compound	symmetry	method	remark	result
Hf3Sc2GeSe10	P-1, triclinic	r2SCAN	-	share of the equilibrium shape on its main form of face 75 %; flatness of the equilibrium shape 7.46; elongation of the equilibrium shape 1.02; formation energy of a 5 nm particle -1.423 eV per atom
Ti3MgN4	Cmmm, orthorhombic	r2SCAN	100% if the elements aren't told apart	share of the equilibrium shape on its main form of face 66 %
VCuRb2Te2Se2	C2/c, monoclinic	r2SCAN+rVV10	-	share of the equilibrium shape on its main form of face 39 %; flatness of the equilibrium shape 1.26; sphericity of the equilibrium shape 0.81
W4V2O17	P2/m, monoclinic	r2SCAN	with most of the surface rearranged	share of the equilibrium shape on its main form of face 50 %; elongation of the equilibrium shape 1.42
CsNaCa6Ge2As2	P2/m	r2SCAN	-	share of the equilibrium shape on its main form of face 73 %; flatness of the equilibrium shape 5.04; elongation of the equilibrium shape 1.04; formation energy of a 5 nm particle -0.773 eV per atom
LiCs2PO4	Cmc21, orthorhombic	r2SCAN	-	share of the equilibrium shape on its main form of face 52 %
Ti6Sc13CsS32	P2/m, monoclinic	r2SCAN+rVV10	-	share of the equilibrium shape on its main form of face 77 %; flatness of the equilibrium shape 6.2; elongation of the equilibrium shape 1.02; formation energy of a 5 nm particle -1.850 eV per atom
Ta2SnO6	Pnma, orthorhombic	r2SCAN	-	share of the equilibrium shape on its main form of face 29 %; flatness of the equilibrium shape 1.22; sphericity of the equilibrium shape 0.87
La4GeS3	I4/mmm, tetragonal	r2SCAN+rVV10	92% if the elements aren't told apart	share of the equilibrium shape on its main form of face 63 %
Ti6N7	P-3m1, trigonal	r2SCAN	-	share of the equilibrium shape on its main form of face 94 %; flatness of the equilibrium shape 33.55; elongation of the equilibrium shape 1; sphericity of the equilibrium shape 0.22
Nb4NaC3S2	P-3m1, trigonal	r2SCAN	-	share of the equilibrium shape on its main form of face 43 %; elongation of the equilibrium shape 1; sphericity of the equilibrium shape 0.84
Li6NaCsSi8O20	Pm, monoclinic	r2SCAN+rVV10	with most of the surface rearranged	share of the equilibrium shape on its main form of face 69 %